formula & system & theory & height of B above the clean surface's top atoms [Å] & distance from B to the nearest Si [Å] & Bader charge of B [e] \\
\hline
atomic B on the Si/Ti-terminated C54-TiSi2(131) surface & axes a < b < c, 1.4 B atoms/nm², most stable site & rev-vdW-DF2 & -0.61 & 2.03 & -1.55 \\